{"compound": "BNTi₂", "space_group": "Cmcm", "method": "r²SCAN", "resistivity rise at 300 K [% per K]": 0.45, "resistivity at 77 K [μΩ cm]": 1.9, "resistivity of 8nm wire along best of three axes at 300 K [μΩ cm]": 37, "current weighted mean free path at 300 K [nm]": 6.5, "Drude lifetime at 300 K [fs]": 12, "electronic thermal conductivity by Wiedemann Franz at 300 K [W/(m K)]": 26}